First-principles data

| Crystal | Space group | Method | Shear sound speed (polycrystalline) [km/s] | Debye characteristic temperature from elastic data [K] |
|---|---|---|---|---|
| Rh4Co | #166 | GGA-PBEsol | 3.660 | 514.9 |
| La3PuBr12 | #174 | PET-OMat-S (machine-learned potential) | 1.583 | 165.7 |
| VW4Sn | #38 | PET-MAD-S 1.6 (machine-learned potential) | 2.292 | 303.6 |
| Cu2RuPtZn | C2 | PET-OMAD-S (machine-learned potential) | 2.130 | 304.1 |
| TiCr2MnO8 | #8 | r²SCAN | 4.339 | 649.6 |
| Ti8CoNi3 | #12 | MACE-MPA-0 (machine-learned potential) | 2.927 | 399.8 |
| Na3LiNpO5 | Cm | MACE-MPA-0 (machine-learned potential) | 2.668 | 372.4 |
| KRbCoF6 | #216 | CHGNet 0.3.0 (machine-learned potential) | 1.343 | 175.5 |